Formula  Space group  Case  Functional  Result
TiMoC2 (10-10)  No. 166  4.4 Å thin film  BEEF-vdW  DOS near EF (about ±0.2 eV) 0.541 states/eV per atom
MoRu4Al3  No. 123  neutral ruthenium vacancy, supercell of 32 atoms  HSE06 hybrid DFT  DOS near EF (about ±0.4 eV) 0.264 states/eV per atom